Calculated properties

[PBE] tetragonal SnZn4S5 (space group I-4m2, tetragonal): ρ = 3.993 g/cm3, mean nearest-neighbour (NN) spacing = 2.411 Å, a-axis length = 3.917 Å, lattice parameter c = 29.30 Å, ⟨d⟩ from the Sn site to its 4 NNs = 2.795 Å
[PBE] alpha-CsPbI3 (space group Pm-3m): ρ = 4.550 g/cm3, mean nearest-neighbour (NN) spacing = 3.469 Å, a-axis length = 6.408 Å, ⟨d⟩ from the I site to its 2 NNs = 3.204 Å; vs experiment: a = 6.289 Å (cubic perovskite)
[PBE] monoclinic W3Nb (space group P2/m, monoclinic): ρ = 16.23 g/cm3, mean nearest-neighbour (NN) spacing = 2.769 Å, a-axis length = 2.774 Å, cell parameter along the b axis = 4.538 Å, lattice parameter c = 5.318 Å, angle β between the conventional lattice vectors a and c = 100.0 deg
[PBE] rhombohedral CrAl5 (space group R-3c, rhombohedral): ρ = 3.500 g/cm3, mean nearest-neighbour (NN) spacing = 2.682 Å, a-axis length = 4.873 Å, lattice parameter c = 25.87 Å, ⟨d⟩ from the Cr site to its 12 NNs = 2.745 Å